DFT results

compound  symmetry  theory  remark  net magnetic moment [μB/atom]
triclinic Ba2LuO5  P-1, No. 2  r2SCAN  the magnetic order is undecided  0.06
hexagonal YMgAuO3  P63mc, No. 186  r2SCAN  -  0.00
orthorhombic Zr3O2  Cmc21, No. 36  r2SCAN  -  0.00
orthorhombic LiCu5Al6Te12  P2221, No. 17  r2SCAN  -  0.00
Sr3Y2P4  Pmc21  r2SCAN  -  0.00
monoclinic MnTcO4  P2/c, No. 13  r2SCAN  -  0.00
orthorhombic Ba3SrO3  Pmmn, No. 59  r2SCAN  -  0.00
tetragonal BaMgO2  P4/nmm, No. 129  r2SCAN  -  0.00
monoclinic GaTe2O4F3  Pc, No. 7  HSE06+D3  -  0.00
NiB8  P-1  r2SCAN  the magnetic order is undecided  0.01
tetragonal Nb3Mn2Ge  I41/amd, No. 141  r2SCAN  -  0.00
hexagonal MoRh8  P-6m2, No. 187  r2SCAN  -  0.00
rock-salt chromium monoselenide  Fm-3m, No. 225  r2SCAN  -  0.00
hexagonal LaAuGe  P63mc, No. 186  r2SCAN  -  0.00
rhombohedral LaBO3 (lanthanum orthoborate)  R3m, No. 160  HSE06  -  0.00
cubic Fe3Ni24AlSi4  Pm-3m, No. 221  r2SCAN  -  0.60
orthorhombic Ti4MoNi3  Cmcm, No. 63  PBEsol  the magnetic order is undecided  0.02
orthorhombic Nb2Fe  Pmmm, No. 47  PBEsol  -  0.27
monoclinic Sc2Te2S  P21/m, No. 11  r²SCAN+rVV10  -  0.00
CoVMoN4  P4122  r2SCAN  -  0.00
tetragonal Na2Zr2Sb2O  I4/mmm, No. 139  r2SCAN  -  0.00
tetragonal MnPt2  I4/mmm, No. 139  r2SCAN  -  0.00
monoclinic Mn2WO4  P21/c, No. 14  r²SCAN+U  -  0.00
orthorhombic La2TiAu4O2  Pnma, No. 62  r2SCAN  -  0.00
tetragonal MnHfTi4N5  P4/nmm, No. 129  r2SCAN  -  0.00
Mn3CoSb5  P63/mmc  r²SCAN+rVV10  -  1.39
Fe8Ni12Al3B6  Fm-3m  r2SCAN  -  0.73
CoGa2VTe6  P-3m1  HSE06+D3  the magnetic order is undecided  0.29
rhombohedral NaCa6NiGe2O12  R32, No. 155  r2SCAN  -  0.00
orthorhombic NbF (niobium monofluoride)  Pmmn, No. 59  r2SCAN  the magnetic order is undecided  0.07
tetragonal Ti3MnC  P4/nmm, No. 129  r2SCAN  -  0.00
triclinic Zr3Cu5  P-1, No. 2  r2SCAN  -  0.00